First-principles data

chlorine-modified amorphous HfO2 (bare starting surface, 2.5 substitutions/nm², each replacing one O with 2 Cl), reaction O(surface) + 2 HCl(g) → 2 Cl(surface) + H2O(g), A = 1.20 nm² per surface cell by rev-vdW-DF2//r2SCAN+rVV10 (remark: not checked against measurements; a rebuilt layer, which a real surface needn't reach; one patch of a glass that a learned potential made) => mean reaction energy between zero coverage and this coverage -1.81 eV, avg. reaction energy, initial coverage 0.8 nm⁻², final coverage as stated -1.47 eV
fluorine-modified amorphous Al2O3 (bare starting surface, 0.9 substitutions/nm², each replacing one O with 2 F), reaction O(surface) + F2(g) → 2 F(surface) + 1/2 O2(g), A = 1.11 nm² per surface cell by RPBE//r2SCAN+rVV10 (remark: not checked against measurements; a rebuilt layer, which a real surface needn't reach; one patch of a glass that a learned potential made; the slab may be too thin) => mean reaction energy between zero coverage and this coverage -5.44 eV
Si0.5Ge0.5(100)-(2×1):Cl surface (one Cl on each dimer atom) with 13.1 O per nm² then adsorbed, reaction O(g) → O(surface), A = 1.23 nm² per surface cell by rev-vdW-DF2//r2SCAN+rVV10 (remark: r2SCAN+rVV10 missed its lab check on metals; a rebuilt layer, which a real surface needn't reach; one random arrangement of the alloy) => mean reaction energy between zero coverage and this coverage -6.79 eV
initially clean W(110) after adsorption of 4.7 H atoms per nm², reaction H(g) → H(surface), A = 0.85 nm² per surface cell by RPBE//r2SCAN+rVV10 (remark: r2SCAN+rVV10 missed its lab check) => mean reaction energy between zero coverage and this coverage -2.90 eV
initially clean Cu(110) after adsorption of 16.7 O atoms per nm², reaction O(g) → O(surface), A = 0.72 nm² per surface cell by r2SCAN+rVV10 (remark: this method missed its lab check; a rebuilt layer, which a real surface needn't reach; r2SCAN+rVV10's magnetism here may be an artefact) => mean reaction energy between zero coverage and this coverage -4.47 eV
reconstructed clean β-Si3N4(0001) surface after replacement of 1.3 N atoms per nm² with 3 F each, reaction N(surface) + 3/2 F2(g) → 3 F(surface) + 1/2 N2(g), A = 1.50 nm² per surface cell by RPBE//r2SCAN+rVV10 (remark: not checked against measurements; a rebuilt layer, which a real surface needn't reach; its edge-sharing tetrahedra may be unusually reactive) => mean reaction energy between zero coverage and this coverage -15.00 eV
Ge(100) slab with HCl uptake of 3.1 molecules per square nanometre, built from the bare p(2×2) surface with buckled dimers, reaction HCl(g) → HCl(surface, split or whole), A = 1.28 nm² per surface cell by r2SCAN+rVV10 (remark: this method missed its lab check on metals) => mean reaction energy between zero coverage and this coverage -2.00 eV, avg. reaction energy, initial coverage 1.6 nm⁻², final coverage as stated -2.03 eV
initially clean Rh(100) after adsorption of 20.9 O atoms per nm², reaction H2O(g) → O(surface) + H2(g), A = 1.15 nm² per surface cell by RPBE//r2SCAN+rVV10 (remark: r2SCAN+rVV10 missed its lab check; a rebuilt layer, which a real surface needn't reach; its electronic state is in doubt; r2SCAN+rVV10's magnetism here may be an artefact; this coverage is unstable against its neighbours, or a lower structure was missed) => mean reaction energy between zero coverage and this coverage 1.47 eV